First-principles data

Task: estimate the HSE06-D3(BJ)//r²SCAN+rVV10 result for acetylacetone (enol) adsorbed on methylated amorphous SiO2 with 2.8 Si-CH3/nm² and 1.4 OH/nm² (model of SiOCH) (simulation cell cross-section 1.45 nm²) (remark: not checked against measurements; one patch of a glass that a learned potential made; the slab may have a lower form).
Answer: adsorption energy of the intact molecule, negative when bound -0.89 eV

Q: What does PBEsol on rescaled r²SCAN geometries give for a F interstitial defect in Mo3Si (trimolybdenum silicide) [Pm-3n, No. 223] (HF/H2 atmosphere at 1 bar per gas, in the absence of compound formation) (remark: not checked against measurements)?
A: The log10 of the equilibrium concentration of dissolved F in atoms per host atom at 100 °C is -70.2, the log10 of the equilibrium concentration of dissolved F in atoms per host atom at 400 °C is -40.8 and the log10 of the equilibrium concentration of dissolved F in atoms per host atom at 800 °C is -27.0.

Q: What does ωB97X-D3(BJ) give for gaseous IrO2Cl⁻ (doublet, anion of: chlorodioxoiridium)?
A: The ZPE correction is 0.177 eV.

Q: What does optB88-vdW//rev-vdW-DF2 give for the reaction CH3OH* → CH3* + OH* on Mo(110) precovered with 10.7 F per nm² (1.12 nm² cell) (remark: the same calculation in rev-vdW-DF2 missed its lab check on clean surfaces' barriers; the layer has a lower arrangement that the search missed; counts from the reactant's rearranged layer; the top may be too high, as its layer is in a higher form than the reactant's)?
A: The reverse reaction barrier with respect to separately adsorbed products is 2.48 eV and the transition-state energy relative to that on the clean surface, both referenced to the gas phase is -0.04 eV.

Q: What does one-shot HSE06 on r²SCAN+rVV10 orbitals and geometries give for a vacuum-separated HfO2 (001) slab containing 8 cation planes and constructed from the tetragonal structure (space group P42/nmc) (2 adsorbed H2O per face per 25 Å² surface unit cell, indices based on a 3.6 × 3.6 × 5.2 Å unit cell) (remark: this method missed its lab check; it may have no barrier to the lower form; sensitive to the arrangement of H; only metastable; the k-mesh can miss a band edge)?
A: The ionization energy from the bulk VBM averaged over both surfaces is 7.47 eV.

Q: What does rev-vdW-DF2//r²SCAN+rVV10 give for tricarbonyl(trimethylenemethane)ruthenium adsorbed on a full inhibitor layer of butanethiol (bound by BuSH → C4H9* + S* + ½ H2; 2.7 per nm²), less one molecule per cell, on bare W(110) (1.48 nm² cell) (remark: not checked against measurements; the inhibitors move aside, over an unknown barrier)?
A: The adsorption energy of the intact molecule, negative when bound is -3.52 eV.

Task: estimate the optB88-vdW//rev-vdW-DF2 result for the reaction SiCl3N(C(CH3)(NCH3))(CH3)* → SiCl2N(C(CH3)(NCH3))(CH3)* + Cl* on Co/Si-terminated CoSi(100) (remark: the same calculation in rev-vdW-DF2 missed its lab check; DFT didn't follow the whole path).
Answer: ETS − E(gas-phase reactant) -1.13 eV

Q: What does DD-r²SCAN give for Fe on Si's site in 3C-SiC [F-43m] (in its lowest form at each charge) (remark: the spin is unsure; not checked against measurements)?
A: The minimum eigenvalue of the elastic dipole tensor P(q = +1), electron chemical potential at the VBM (positive for a defect that expands the host) is -0.2 eV, the second-largest principal value of the elastic dipole tensor Pij at q = +1 with the Fermi level at the valence band edge (positive sign for expansion) is -0.2 eV and the maximum eigenvalue of the elastic dipole tensor Pij for q = +1 and EF = E_VBM (positive = expansive) is 1.8 eV.